{"formula": "cubic Sr2MnPtO6", "sg": "Fm-3m", "xc": "r2SCAN+U", "calculated band gap [eV]": 0.00}